First-principles data

SnC3Si12 [Fmm2] by r2SCAN (remark: doubtful: the cell and its end members may not have kept one structure) -> ΔE_mix vs. P-4m2 CSi3 and P-4m2 SnSi3 107.3 meV per atom